formula	case	theory	remark	net Ru deposition per ALD cycle at 200 °C [atoms/nm²]	net Ru deposition per ALD cycle at 300 °C [atoms/nm²]
thermal ALD of Ru on Ru(0001) from Ru(tmm)(CO)3, then chd	doses: 10 Pa for 2 s then 100 Pa for 10 s, with 5 s purges, chd: 1,3-cyclohexadiene, tmm: trimethylenemethane	a mean-field microkinetic model on r²SCAN+rVV10//rev-vdW-DF2 (worse than guessing on published processes)	this model missed its lab check; the model has no sink for the precursor's carbon, so any that stays limits growth; no growth of Ru, with solid C favoured; that may be false, as this functional puts deposition too far uphill	0.00	0.0089